FeO6Sb2, thin film exposing the (100) face, about 9 Å thick
functional: HISS
maximum local spin moment: 4.053 Bohr magnetons

Pt3Ni (space group Pmmm), Co substituting for Ni, 1 in 8
functional: PBEsol
substitution energy E_sub: -0.02 eV

tin germanide SnGe2 (space group Imma), (001) facet, 12.0 Å film, hydrogen-capped
functional: r²SCAN
EA: 4.01 eV

barium lead oxide BaPbO2 (space group Pmc21)
functional: WC
remark: doubtful: it includes the strain energy of another functional's geometry
enthalpy of formation: -1.89 eV/atom

intermetallic ScZrCu4Ga2(11-20) surface (space group P-6m2), 6.2 Å film
functional: HSE06
DOS within ~0.2 eV of EF: 0.480 states/eV per atom

Ir2MnTe6, (010) film, about 8 Å thick (on the ordered crystal's own axes), with Rh for the outermost Ir
functional: HSE06
magnetic moment per atom: 0.41 μB/atom

gold indium tin antimonide Au2InSn2Sb (space group R3m), neutral V_Sb defect, 24-atom cell, from the pure elements
functional: vdW-DF-cx
remark: doubtful: it includes the strain energy of another functional's geometry
defect formation energy: 0.63 eV

titanium palladium silicide Ti2PdSi2 (space group P4/mbm), neutral V_Ti defect, 30-atom cell
functional: OFR2
DOS within ~0.4 eV of EF: 0.604 states/eV per atom